Computed values

Task: estimate the GGA-PBEsol result for Y4Hf2ZrO12 [No. 1].
Answer: energy of mixing from Y4Zr3O12 and Y4Hf3O12 in the P-1 structure -1.439 meV/atom